crystal	symmetry	case	method	phonon frequency below which 50% of the heat is carried for a grain size of 100 nm [1/cm]	phonon frequency below which 90% of the heat is carried for a grain size of 100 nm [1/cm]
MgGaAlO₄	P4₁22	absolute temperature 600 K	r2SCAN	131	308
Bi₂GeSe₄	R3m	absolute temperature 300 K	r2SCAN+rVV10	47	92
ZnS	P3m1	absolute temperature 300 K	r2SCAN	74	141
alpha-SrCr₂O₄	-	absolute temperature 300 K	r2SCAN+U	153	300
double perovskite Ca₂ScOsO₆	-	absolute temperature 300 K	r2SCAN	87	203
LaCrIrO₆	P-31c	absolute temperature 300 K	r2SCAN+U	71	264
FeSbO2F2	C2/c	at 300 K	r2SCAN+U	84	292
NiIrSbO6	P42nm	at 300 K	r2SCAN+U	105	220
V₈N	P4₂/mnm	absolute temperature 300 K	r2SCAN	158	239
Sm₂ThS₅	Pnma	absolute temperature 600 K	r2SCAN	39	121
TbSF	P4/nmm	absolute temperature 300 K	r2SCAN	83	245
Ag₂GaAlO₄	P-3m1	absolute temperature 600 K	r2SCAN	129	369
Sb₂S₃	C2/m	absolute temperature 300 K	r2SCAN+rVV10	45	114
Zn2GaV3O8	R-3	at 600 K	r2SCAN+U	91	234
YbMoO₄Cl	P-1	absolute temperature 300 K	r2SCAN	50	201
Ba₆PdSe₅	C2/m	absolute temperature 300 K	r2SCAN+rVV10	52	95
NaBa₄B₃N₆	Im-3m	absolute temperature 300 K	r2SCAN	53	122
La₃AlCrS₇	P2₁	absolute temperature 600 K	r2SCAN	32	95
CdZnSe₂	P3m1	absolute temperature 300 K	r2SCAN+rVV10	49	104
Pr(SO₄)(OH)	P2₁/c	absolute temperature 300 K	r2SCAN	61	177
SiPN₃	Cc	absolute temperature 300 K	r2SCAN	183	351
Ta₂NiRuSn₂	I-42d	absolute temperature 300 K	r2SCAN	78	153
hexagonal CaAl₂O₄	-	absolute temperature 600 K	r2SCAN	79	473
BiCuNiS₃	P2₁2₁2₁	absolute temperature 600 K	r2SCAN	31	101